{"formula": "amorphous indium gallium zinc oxide with an atomic ratio of In:Ga:Zn = 10:1:1", "case": "O atom (bonded to 4 In; 3.02 Å from the defect) at interstitial H (charge -1; as H on metal; nearest metals In at 1.7 Å, Zn at 2.2 Å, Ga at 3.0 Å, In at 3.1 Å and In at 3.5 Å)", "xc": "HSE06 on r2SCAN geometries", "remark": "such values missed their lab check; a learned potential made the glass; usually not the lowest form at this charge; includes a lasting rearrangement of the glass", "¹⁷O quadrupolar coupling constant C_Q [MHz]": -3.34}
{"formula": "amorphous indium gallium zinc oxide with an atomic ratio of In:Ga:Zn = 3:2:1", "case": "O atom (bonded to 2 In, 1 Ga and 1 Zn; to 1 In, 1 Ga and 1 Zn without the defect; 3.86 Å from the defect) at an O vacancy (charge +2; the missing O was bonded to 1 In, 1 Ga and 1 Zn; nearest metals In at 2.2 Å, Ga at 2.5 Å, Zn at 2.7 Å, Zn at 2.7 Å and In at 3.5 Å)", "xc": "HSE06 on r2SCAN geometries", "remark": "such values missed their lab check; a learned potential made the glass", "¹⁷O quadrupolar coupling constant C_Q [MHz]": -3.94}
{"formula": "gallium zinc oxide (amorphous, 5 Ga per 1 Zn)", "case": "O atom (bonded to 3 Ga; 3.00 Å from the defect) at an O vacancy with one H 2.4 Å away (charge -1; as H on metal; the missing O was bonded to 3 Ga; the metals nearest to the vacant site are Ga at 1.5 Å, Ga at 1.7 Å, Ga at 2.1 Å, Ga at 3.1 Å and Zn at 3.4 Å)", "xc": "r2SCAN", "remark": "such values missed their lab check; a learned potential made the glass; metals trap two of the electrons", "¹⁷O quadrupolar coupling constant C_Q [MHz]": 5.18, "ηQ": 0.17}
{"formula": "indium zinc oxide (amorphous, 1 In per 3 Zn)", "case": "O atom (bonded to 5 Zn; 2.49 Å from the defect) at interstitial H (charge +1; as a hydroxyl; nearest metals Zn at 2.2 Å, Zn at 2.3 Å, Zn at 2.5 Å, Zn at 2.7 Å and Zn at 2.7 Å)", "xc": "r2SCAN", "remark": "such values missed their lab check; a learned potential made the glass", "¹⁷O quadrupolar coupling constant C_Q [MHz]": -2.00, "ηQ": 0.65}
{"formula": "amorphous In-Ga-Zn oxide (In:Ga:Zn = 5:1:6)", "case": "O atom (bonded to 2 In and 2 Zn; 3.74 Å from the defect) at an O vacancy with one H 3.3 Å away (charge -1; as H on metal; the missing O was bonded to 2 In and 2 Zn; the metals nearest to the vacant site are In at 1.6 Å, Zn at 1.8 Å, Zn at 2.0 Å, Zn at 2.3 Å and Zn at 3.6 Å)", "xc": "HSE06 on r2SCAN geometries", "remark": "such values missed their lab check; a learned potential made the glass; it may ionize in a larger cell; metals trap two of the electrons, and in HSE06 such forms are almost never as stable as charge +1", "¹⁷O quadrupolar coupling constant C_Q [MHz]": 3.25}
{"formula": "am-Ga2O3", "case": "O atom (bonded to 3 Ga at 1.83 to 1.91 Å) (the 2nd highest in coupling of 5 such), defect-free, quenched sample 5", "xc": "r2SCAN", "remark": "such values missed their lab check; a learned potential made the glass", "¹⁷O quadrupolar coupling constant C_Q [MHz]": 6.19, "ηQ": 0.15}
{"formula": "amorphous In-Zn oxide (In:Zn = 2:1)", "case": "O atom (bonded to 3 In; 3.01 Å from the defect) at an O vacancy (charge +2; the missing O was bonded to 3 In; nearest metals In at 2.0 Å, In at 2.3 Å, Zn at 3.3 Å, In at 3.3 Å and In at 3.6 Å)", "xc": "r2SCAN", "remark": "such values missed their lab check; a learned potential made the glass; the structure isn't a minimum in HSE06; includes a lasting rearrangement of the glass", "¹⁷O quadrupolar coupling constant C_Q [MHz]": 4.51, "ηQ": 0.44}
{"formula": "amorphous In-Ga-Zn oxide (In:Ga:Zn = 3:1:2)", "case": "O atom (bonded to 2 In and 2 Zn; 3.25 Å from the defect) at an O vacancy (charge 0; the missing O was bonded to 3 In and 1 Ga; nearest metals In at 1.5 Å, Ga at 1.8 Å, In at 2.3 Å, In at 2.4 Å and Zn at 3.0 Å)", "xc": "r2SCAN", "remark": "such values missed their lab check; a learned potential made the glass; it may ionize in a larger cell", "¹⁷O quadrupolar coupling constant C_Q [MHz]": 1.55, "ηQ": 0.86}
{"formula": "am-In2O3", "case": "O atom (bonded to 4 In; 2.70 Å from the defect) at interstitial H (charge +1; as a hydroxyl; nearest metals In at 2.6 Å, In at 2.6 Å, In at 2.6 Å, In at 2.7 Å and In at 2.8 Å)", "xc": "LAK on r2SCAN geometries", "remark": "such values missed their lab check; a learned potential made the glass", "¹⁷O quadrupolar coupling constant C_Q [MHz]": 1.60}
{"formula": "indium gallium oxide (amorphous, 2 In per 1 Ga)", "case": "O atom (bonded to 3 In and 1 Ga; 3.66 Å from the defect) at interstitial H (charge +1; as a hydroxyl; nearest metals In at 2.3 Å, In at 2.6 Å, In at 2.7 Å, In at 2.7 Å and Ga at 3.0 Å)", "xc": "r2SCAN", "remark": "such values missed their lab check; a learned potential made the glass; the sign means little, as η is near 1", "¹⁷O quadrupolar coupling constant C_Q [MHz]": -3.07, "ηQ": 0.98}
{"formula": "indium zinc oxide (amorphous, 1 In per 5 Zn)", "case": "O atom (bonded to 4 Zn at 1.92 to 2.11 Å) (the lower in coupling of 2 such), defect-free, quenched sample 6", "xc": "r2SCAN", "remark": "such values missed their lab check; a learned potential made the glass; the sign means little, as η is near 1", "¹⁷O quadrupolar coupling constant C_Q [MHz]": 2.33, "ηQ": 0.93}
{"formula": "indium gallium oxide (amorphous, 1 In per 2 Ga)", "case": "O atom (bonded to 1 In and 2 Ga; 3.63 Å from the defect) at an O vacancy holding two H (charge +2; as one H on metal and a hydroxyl; the missing O was bonded to 3 Ga; nearest metals Ga at 2.0 Å, Ga at 2.1 Å, Ga at 2.3 Å, Ga at 2.8 Å and Ga at 3.1 Å)", "xc": "HSE06 on r2SCAN geometries", "remark": "such values missed their lab check; a learned potential made the glass", "¹⁷O quadrupolar coupling constant C_Q [MHz]": 5.06}
{"formula": "amorphous indium gallium zinc oxide with an atomic ratio of In:Ga:Zn = 4:1:1", "case": "O atom (bonded to 1 In, 1 Ga and 1 Zn; 3.29 Å from the defect) at an O vacancy holding two H (charge +2; as one H on metal and a hydroxyl; the missing O was bonded to 3 In and 1 Zn; nearest metals In at 2.1 Å, In at 2.3 Å, Zn at 2.3 Å, In at 2.6 Å and Ga at 3.3 Å)", "xc": "HSE06 on r2SCAN geometries", "remark": "such values missed their lab check; a learned potential made the glass", "¹⁷O quadrupolar coupling constant C_Q [MHz]": 6.13}
{"formula": "amorphous indium gallium zinc oxide with an atomic ratio of In:Ga:Zn = 1:4:1", "case": "O atom (bonded to 1 In, 1 Ga and 1 Zn; 3.41 Å from the defect) at an O vacancy holding two H (charge +2; as one H on metal and a hydroxyl; the missing O was bonded to 1 In, 1 Ga and 1 Zn; nearest metals Ga at 2.0 Å, In at 2.2 Å, Zn at 2.2 Å, Ga at 3.2 Å and Ga at 3.8 Å)", "xc": "HSE06 on r2SCAN geometries", "remark": "such values missed their lab check; a learned potential made the glass", "¹⁷O quadrupolar coupling constant C_Q [MHz]": 6.21}
{"formula": "amorphous indium gallium zinc oxide with an atomic ratio of In:Ga:Zn = 2:3:1", "case": "O atom (bonded to 1 In, 1 Ga and 2 Zn at 1.97 to 2.28 Å), defect-free, quenched sample 6", "xc": "r2SCAN", "remark": "such values missed their lab check; a learned potential made the glass", "¹⁷O quadrupolar coupling constant C_Q [MHz]": -2.93, "ηQ": 0.72}
{"formula": "amorphous In-Ga-Zn oxide (In:Ga:Zn = 1:3:6)", "case": "O atom (bonded to 2 Ga and 2 Zn at 1.88 to 2.11 Å), defect-free, quenched sample 8", "xc": "r2SCAN", "remark": "such values missed their lab check; a learned potential made the glass", "¹⁷O quadrupolar coupling constant C_Q [MHz]": 1.46, "ηQ": 0.49}
{"formula": "amorphous indium gallium zinc oxide with an atomic ratio of In:Ga:Zn = 1:1:4", "case": "O atom (bonded to 1 Ga and 2 Zn; 1.69 Å from the defect) at interstitial H (charge +1; as a hydroxyl; nearest metals Zn at 2.4 Å, Ga at 2.4 Å, Zn at 2.6 Å, In at 2.7 Å and Ga at 2.8 Å)", "xc": "HSE06 on r2SCAN geometries", "remark": "such values missed their lab check; a learned potential made the glass; includes a lasting rearrangement of the glass; the sign means little, as η is near 1", "¹⁷O quadrupolar coupling constant C_Q [MHz]": -3.49}
{"formula": "indium zinc oxide (amorphous, 5 In per 1 Zn)", "case": "O atom (bonded to 3 In and 1 Zn; 3.42 Å from the defect) at an O vacancy (charge 0; the missing O was bonded to 3 In; nearest metals In at 1.6 Å, In at 1.7 Å, In at 2.0 Å and In at 3.8 Å)", "xc": "HSE06 on r2SCAN geometries", "remark": "such values missed their lab check; a learned potential made the glass", "¹⁷O quadrupolar coupling constant C_Q [MHz]": 2.37}
{"formula": "amorphous indium gallium zinc oxide with an atomic ratio of In:Ga:Zn = 2:1:3", "case": "O atom (bonded to 3 In and 1 Ga; to 3 In without the defect; 3.11 Å from the defect) at interstitial H (charge -1; as a hydroxyl; nearest metals Zn at 2.5 Å, In at 2.5 Å, Zn at 2.5 Å, Zn at 2.6 Å and In at 2.7 Å)", "xc": "HSE06 on r2SCAN geometries", "remark": "such values missed their lab check; a learned potential made the glass; it may ionize in a larger cell; metals trap two of the electrons, and in HSE06 such forms are almost never as stable as charge +1", "¹⁷O quadrupolar coupling constant C_Q [MHz]": -2.48}
{"formula": "gallium zinc oxide (amorphous, 1 Ga per 1 Zn)", "case": "O atom (bonded to 2 Ga and 2 Zn; 2.67 Å from the defect) at interstitial H (charge -1; as H on metal; nearest metals Zn at 1.6 Å, Zn at 1.8 Å, Ga at 2.8 Å, Zn at 2.9 Å and Zn at 2.9 Å)", "xc": "LAK on r2SCAN geometries", "remark": "such values missed their lab check; a learned potential made the glass; usually not the lowest form at this charge", "¹⁷O quadrupolar coupling constant C_Q [MHz]": 3.08}
{"formula": "amorphous Ga-Zn oxide (Ga:Zn = 2:1)", "case": "O atom (bonded to 1 Ga and 2 Zn; 2.10 Å from the defect) at interstitial H (charge -1; as a hydroxyl; nearest metals Zn at 2.3 Å, Ga at 2.5 Å, Ga at 3.1 Å, Zn at 3.4 Å and Ga at 3.4 Å)", "xc": "r2SCAN", "remark": "such values missed their lab check; a learned potential made the glass; metals trap two of the electrons; the sign means little, as η is near 1", "¹⁷O quadrupolar coupling constant C_Q [MHz]": 4.04, "ηQ": 0.91}
{"formula": "indium gallium oxide (amorphous, 1 In per 1 Ga)", "case": "O atom (bonded to 2 In and 2 Ga at 1.93 to 2.39 Å), defect-free, quenched sample 6", "xc": "r2SCAN", "remark": "such values missed their lab check; a learned potential made the glass", "¹⁷O quadrupolar coupling constant C_Q [MHz]": -2.93, "ηQ": 0.47}
{"formula": "amorphous indium gallium zinc oxide with an atomic ratio of In:Ga:Zn = 3:1:1", "case": "O atom (bonded to 2 In and 1 Ga; 2.49 Å from the defect) at interstitial H (charge -1; as H on metal; nearest metals Zn at 1.6 Å, Ga at 1.8 Å, In at 3.1 Å, In at 3.3 Å and In at 3.3 Å)", "xc": "HSE06 on r2SCAN geometries", "remark": "such values missed their lab check; a learned potential made the glass; usually not the lowest form at this charge", "¹⁷O quadrupolar coupling constant C_Q [MHz]": 6.41}
{"formula": "indium gallium oxide (amorphous, 3 In per 1 Ga)", "case": "O atom (bonded to 3 In and 1 Ga at 1.94 to 2.38 Å), defect-free, quenched sample 5", "xc": "HSE06 on r2SCAN geometries", "remark": "such values missed their lab check; a learned potential made the glass", "¹⁷O quadrupolar coupling constant C_Q [MHz]": -2.07}